[r2SCAN+rVV10] MFM capacitor at 0 V (ferroelectric: Pca21 HfO₂ (001), both electrodes: Si-terminated CoSi₂ (001)), 8 cation planes thick, fluorite-type CoSi2 strained to fit the film, abrupt single-domain model, polarization counted from cubic fluorite (remark: this method missed its lab check; the electrode is strained by up to 5.6%; includes any change in the interface's bonding): change in the electron barrier on polarization switching (pointing away from the electrode minus toward it) = 0.03 eV, effective screening length = 0.002 Å
[PBEsol on r2SCAN+rVV10 geometries] CoAl(110)/Pca2_1-Hf₀.₅Zr₀.₅O₂(001)/CoAl(110) heterostructure under short-circuit boundary conditions, 8 cation planes thick, ordered alloy, CsCl-type CoAl strained to fit the film, abrupt single-domain model, polarization counted from cubic fluorite (remark: the same calculation in r2SCAN+rVV10 missed its lab check; the electrode is strained by up to 6.9%; sensitive to spin; includes any change in the interface's bonding): change in the electron barrier on polarization switching (pointing away from the electrode minus toward it) = -1.07 eV
[PBEsol on r2SCAN+rVV10 geometries] polar Pca2_1 ZrO₂(001) slab between the N faces of two WN(0001) electrodes shorted together, 8 cation planes thick, NiAs-type WN strained to fit the film, abrupt single-domain model, polarization counted from cubic fluorite (remark: the same calculation in r2SCAN+rVV10 missed its lab check; the electrode is strained by up to 6.8%; an electrode reconstructed; includes any change in the interface's bonding): change in the electron barrier on polarization switching (pointing away from the electrode minus toward it) = -1.97 eV
[LDA on r2SCAN+rVV10 geometries] bottom Mo(110) / wurtzite Al₀.₆₇Sc₀.₃₃N (0001) / top Al(111) capacitor at short circuit, 8 cation planes thick, ordered alloy with zigzag chains of the rarer cation, bcc Mo and fcc Al strained to fit the film, abrupt single-domain model, at the top electrode (remark: the same calculation in r2SCAN+rVV10 missed its lab check; an electrode reconstructed; includes any change in the interface's bonding): change in the electron barrier on polarization switching (pointing away from the electrode minus toward it) = -0.04 eV